Simulation summary

Compound & Case & Theory & Remark & Result \\
\hline
3-atom Ir cluster on TiN(111) capped by 1 ML NH occupying the N sites of the following layer & lowest form found, unreacted with the surface & r2SCAN+rVV10 & this method missed its lab check; rests on an intact structure that is metastable against reacting with the surface; an idealized termination & energy released per atom when isolated adatoms aggregate into the cluster (positive if exothermic) 0.90 eV; reaction energy for cluster(N) → cluster(N−1) + isolated adatom, all adsorbed 1.82 eV; per-atom energy with the bulk metal as zero 3.68 eV; cohesive energy per atom of the adsorbed cluster, including its bonding to the surface, vs. free atoms (positive = bound) 3.90 eV \\
6-atom Sb nanocluster on the CH$_3$-capped Si(111) surface, one CH$_3$ per top Si atom & lowest form found, unreacted with the surface & HSE06+D3(BJ)//r2SCAN+rVV10 & the same calculation in r2SCAN+rVV10 missed its lab check & energy released per atom when isolated adatoms aggregate into the cluster (positive if exothermic) 2.20 eV; cohesive energy per atom of the adsorbed cluster, including its bonding to the surface, vs. free atoms (positive = bound) 2.41 eV; energy required to break up into separate 4- and 2-atom clusters on the surface 1.61 eV \\
W_3 on α-cristobalite SiO$_2$(101) with 4.9 Cl/nm² & lowest form found, unreacted with the surface & r2SCAN+rVV10 & this method missed its lab check; rests on an intact structure that is metastable against reacting with the surface & energy released per atom when isolated adatoms aggregate into the cluster (positive if exothermic) 2.69 eV; reaction energy for cluster(N) → cluster(N−1) + isolated adatom, all adsorbed 4.28 eV; per-atom energy with the bulk metal as zero 5.33 eV; cohesive energy per atom of the adsorbed cluster, including its bonding to the surface, vs. free atoms (positive = bound) 3.02 eV \\